SevenNet-0 (machine-learned potential) run on BaSrAgSb (F-43m), neutral Ba vacancy, 32-atom cell, from the pure elements finished: formation energy E_f = 2.1 eV
PBEsol run on IrPZr (100) surface (#62), 6.5 Å film finished: electronic density of states near the Fermi level (within about 0.2 eV) = 0.483 states/eV per atom
LDA run on BaIr4Si4 (001) surface (#87), 8.2 Å film (remark: doubtful: it includes the strain energy of another functional's geometry) finished: surface formation energy = 2.0 J m-2
LDA run on AlGaPtSiSr (#5) (remark: doubtful: it includes the strain energy of another functional's geometry) finished: mixing energy relative to SrPtAl2Si and SrPtGa2Si in the I4mm structure = 5.205 meV per atom